DFT results

Calculations on Al8As7Sb [Pm] (-1% biaxial strain in the (001) plane) with PET-OMat-S (machine-learned potential) yield a strain energy Es of 1.875 meV per atom and a ⟨σ∥⟩ (tension positive) of -1.244 GPa.

Calculations on monoclinic Cu-In-Au-Sn compound CuIn4AuSn4 [C2, #5] (+1.5% (001) biaxial strain, out-of-plane dimension fixed) with DFT-PBEsol (remark: doubtful) yield a strain energy Es of 3.834 meV per atom.

With PET-OMat-S (machine-learned potential), we obtain for tetragonal cobalt nickel silicide Co4NiSi10 [I4/mmm, #139] ((110)-plane biaxial strain: -2%) a strain energy Es of 7.074 meV per atom and a ⟨σ∥⟩ (tension positive) of -4.218 GPa.

With MACE-MPA-0 (machine-learned potential), we obtain for orthorhombic lead bismuth tantalum oxide Pb2BiTaO6 [Amm2, #38] ((001)-plane biaxial strain: -1%) a strain energy Es of 1.275 meV per atom and a ⟨σ∥⟩ (tension positive) of -1.163 GPa.

With DFT-r2SCAN, we obtain for a 2D slab of magnesium tin sulfide MgSnS2 (uniaxially strained by +1% along a shortest lattice vector) a strain energy Es of 0.377 meV per atom and a uniaxial membrane stress (negative in compression) of 0.359 N/m.

Calculations on tetragonal strontium aluminum tantalum oxide Sr2AlTaO6 [P4/mmm, #123] (+1.5% (110) biaxial strain, out-of-plane dimension fixed) with DFT-r2SCAN yield a strain energy Es of 6.664 meV per atom and a ⟨σ∥⟩ (tension positive) of 6.090 GPa.

Calculations on tetragonal barium hafnium niobium oxide Ba2HfNbO6 [P4/mmm, #123] (+6.75% shear deformation between [001] and [110]) with MACE-MPA-0 (machine-learned potential) yield a strain energy Es of 14.52 meV per atom and a shear stress of 4.837 GPa.

With DFT (LDA), we obtain for tetragonal lanthanum aluminum silicide LaAlSi [I4_1md, #109] ((001)-plane biaxial strain: +2.4%) (remark: doubtful) a strain energy Es of 11.20 meV per atom.

With DFT (LDA), we obtain for tetragonal tin magnesium oxide Sn5MgO6 [P4mm, #99] (+1.6% (001) biaxial strain, out-of-plane dimension fixed) a strain energy Es of 5.186 meV per atom and a ⟨σ∥⟩ (tension positive) of 2.977 GPa.

Calculations on monoclinic Ni-Bi compound Ni3Bi4 [C2/m, #12] ((001)-plane biaxial strain: +3%) with SevenNet-l3i5 (machine-learned potential) yield a strain energy Es of 9.286 meV per atom and a ⟨σ∥⟩ (tension positive) of 2.268 GPa.

Calculations on monoclinic Hf2TiGeO8 [P2, #3] (ε_[001] = -1.5%, uniaxial) with PET-MAD-S 1.6 (machine-learned potential) yield a strain energy Es of 0.837 meV per atom and an axial stress under uniaxial loading (tensile positive) of -1.466 GPa.

With DFT-PBEsol, we obtain for Ge3Si [P3m1] (-1.5% uniaxial strain along [0001]) a strain energy Es of 2.767 meV per atom and an axial stress under uniaxial loading (tensile positive) of -2.605 GPa.

With PBE+D3(BJ), we obtain for BiTe [P-3m1] (-1.2% biaxial strain in the (0001) plane) a strain energy Es of 1.943 meV per atom and a ⟨σ∥⟩ (tension positive) of -0.782 GPa.

With PET-MAD-S 1.6 (machine-learned potential), we obtain for monoclinic ordered Hf0.4Ti0.6N [C2/m, #12] ((001)-plane biaxial strain: +1%) a strain energy Es of 3.107 meV per atom and a ⟨σ∥⟩ (tension positive) of 4.721 GPa.

With PET-MAD-S 1.6 (machine-learned potential), we obtain for orthorhombic Ge2N2O [Imm2, #44] (uniaxially strained by +3% along [010], zero transverse strain) a strain energy Es of 6.876 meV per atom and an axial stress under uniaxial loading (tensile positive) of 5.364 GPa.

With DFT-PBEsol, we obtain for trigonal ordered ZnS0.5Te0.5 [P3m1, #156] ((11-20)-plane biaxial strain: -2.25%) a strain energy Es of 8.588 meV per atom and a ⟨σ∥⟩ (tension positive) of -2.476 GPa.

Calculations on orthorhombic Ru-Pt-Ag compound Ru5Pt3Ag2 [Cmmm, #65] (ε_[100] = -3%, uniaxial) with CHGNet 0.3.0 (machine-learned potential) yield a strain energy Es of 2.296 meV per atom and an axial stress under uniaxial loading (tensile positive) of -1.438 GPa.

With DFT-PBEsol, we obtain for PbSnSeTe [P4/mmm] (+2.4% shear strain between [110] and [001]) a strain energy Es of 0.847 meV per atom and a shear stress of 0.377 GPa.

With MACE-MPA-0 (machine-learned potential), we obtain for orthorhombic Pt5NiGe3Si [Amm2, #38] (uniaxially strained by -3% along [100], zero transverse strain) a strain energy Es of 15.40 meV per atom and an axial stress under uniaxial loading (tensile positive) of -11.10 GPa.

With SevenNet-0 (machine-learned potential), we obtain for monoclinic Ru-Co-Cu compound RuCo2Cu [C2/m, #12] (ε_[010] = +3.6%, uniaxial) (remark: not the ground state) a strain energy Es of 5.284 meV per atom and an axial stress under uniaxial loading (tensile positive) of 3.787 GPa.

Calculations on trigonal zinc sulfide ZnS [P3m1, #156] (ε_[1-100] = +2.4%, uniaxial) with DFT-r2SCAN yield a strain energy Es of 3.420 meV per atom and an axial stress under uniaxial loading (tensile positive) of 2.432 GPa.

Calculations on MgS [F-43m] (+0.75% uniaxial strain along [111]) with DFT-r2SCAN yield a strain energy Es of 0.272 meV per atom and an axial stress under uniaxial loading (tensile positive) of 0.617 GPa.

Calculations on monoclinic ordered In0.5Ga0.5P0.5As0.5 [Cm, #8] ((001)-plane biaxial strain: -3%) with DFT-PBE yield a strain energy Es of 16.52 meV per atom and a ⟨σ∥⟩ (tension positive) of -3.582 GPa.

With PET-OMAD-S (machine-learned potential), we obtain for C3Si2 [R3m] (+1% biaxial strain in the (0001) plane) a strain energy Es of 3.413 meV per atom and a ⟨σ∥⟩ (tension positive) of 5.514 GPa.

With MACE-MPA-0+D3(BJ) (machine-learned potential), we obtain for tetragonal ordered PbHf0.5Ti0.5O3 [P4mm, #99] (uniaxially strained by +1% along [001], zero transverse strain) a strain energy Es of 0.579 meV per atom and an axial stress under uniaxial loading (tensile positive) of 1.307 GPa.

With MACE-MPA-0 (machine-learned potential), we obtain for L11 NiCu ((0001)-plane biaxial strain: -2.4%) a strain energy Es of 16.67 meV per atom and a ⟨σ∥⟩ (tension positive) of -10.46 GPa.

Calculations on rhombohedral iron cobalt indium antimonide Fe2Co4InSb [R-3m, #166] (+4.5% shear deformation between [11-20] and [1-100]) with MACE-MPA-0 (machine-learned potential) yield a strain energy Es of 6.916 meV per atom and a shear stress of 3.705 GPa.

Calculations on orthorhombic zirconium platinum silicide ZrPtSi2 [Pmn2_1, #31] (+2.4% (001) biaxial strain, out-of-plane dimension fixed) with MACE-MPA-0 (machine-learned potential) yield a strain energy Es of 18.45 meV per atom and a ⟨σ∥⟩ (tension positive) of 7.259 GPa.

Calculations on monoclinic ordered Sb2Se1.5Te1.5 [Pm, #6] (ε_[100] = -3%, uniaxial) with PBE+D3(BJ) yield a strain energy Es of 3.082 meV per atom and an axial stress under uniaxial loading (tensile positive) of -1.100 GPa.

With DFT-PBEsol, we obtain for Cu2ZnSnSe4 [I-42m] (-1.6% biaxial strain in the (110) plane) a strain energy Es of 4.180 meV per atom and a ⟨σ∥⟩ (tension positive) of -1.790 GPa.

Calculations on wurtzite GaSb (ε_[11-20] = -1.5%, uniaxial) with PW91 yield a strain energy Es of 1.585 meV per atom and an axial stress under uniaxial loading (tensile positive) of -1.187 GPa.

With PBE+D3, we obtain for a sheet of BiSbTe3 (+1.5% biaxial strain in its plane) a strain energy Es of 3.698 meV per atom and a mean in-plane 2D stress (positive = tensile) of 1.171 N/m.